Q: What does optB88-vdW give for a (110)-oriented surface of calcium lanthanum sulfide CaLaS2 [P4/mmm, #123] (11.5 Å film)?
A: The work function is 2.2 eV.